Calculated properties

- grain-boundary B in bcc W, S3 (111)[1-10] symmetric tilt boundary, Γ = 1/0.70 atoms/nm²: RPBE (remark: the same calculation in r2SCAN missed its lab check) minimum segregation energy over all sites, relative to an interstitial site in bulk W (negative if bound) -3.23 eV